First-principles data

amorphous (HfO<sub>2</sub>)<sub>0.652</sub>(Al<sub>2</sub>O<sub>3</sub>)<sub>0.124</sub>(ZrO<sub>2</sub>)<sub>0.225</sub> was studied in r2SCAN with HSE06's shift (remark: a learned potential made the glass), where its computed Tauc gap equals 5.43 eV and its refractive index at 633 nm equals 2.048.
amorphous (Ta<sub>2</sub>O<sub>5</sub>)<sub>0.333</sub>(HfO<sub>2</sub>)<sub>0.485</sub>(Y<sub>2</sub>O<sub>3</sub>)<sub>0.182</sub> was studied in r²SCAN (remark: a learned potential made the glass), where its static dielectric constant equals 19.5.